Simulation summary

| Compound | Space group | System | Functional | Remark | Substitutional energy [eV] |
|---|---|---|---|---|---|
| Se3Zr | P21/m | Ni_Se (site 2 of 3), 1/24 substitution | LDA | doubtful: it includes the strain energy of another functional's geometry | 0.96 |
| AgBiBr2S | Cmcm | As_S, 1/6 substitution | N12 | doubtful: it includes the strain energy of another functional's geometry | 1.13 |
| Ba2InSr | P4mm | Ca_Ba (12-fold site), 1/16 substitution | BEEF-vdW | doubtful: it includes the strain energy of another functional's geometry | 0.02 |
| N2ScY | P2/m | O_N (site 2 of 4), 1/12 substitution | r2SCAN+rVV10 | - | -3.18 |
| Ti4AuZn | P4/mmm | Zr substituting for Ti (next to 8 Ti and 4 Zn), 1 in 16 | PET-OMAD-S (machine-learned potential) | - | 0.09 |
| Al3LaO6 | C2/c | Hf_La, 1/4 substitution | SevenNet-0 (machine-learned potential) | - | 1.48 |
| 3R-AgInO2 | - | Mn_In, 1/7 substitution | r2SCAN+rVV10 | - | -0.35 |
| WAlC2 | P3m1 | Si substituting for C (next to 1 Al and 3 W), 1 in 18 | r2SCAN+rVV10 | doubtful: it includes the strain energy of another functional's geometry | 1.39 |
| Sc3Rh2In3 | P-62m | Ag substituting for Rh, 1 in 6 | MS-PBEl | doubtful: it includes the strain energy of another functional's geometry | 0.88 |
| V2HfTa2C5 | R3m | N substituting for C (next to 3 Hf and 3 Ta), 1 in 20 | r2SCAN | - | -1.28 |
| Ca5Ge3H | Fmmm | Bi substituting for Ge (9-fold site), 1 in 12 | r2SCAN | - | -0.49 |
| Ga2In5Se2Te5 | Cm | Al_In (site 4 of 5), 1/15 substitution | SOGGA | doubtful: it includes the strain energy of another functional's geometry | -0.01 |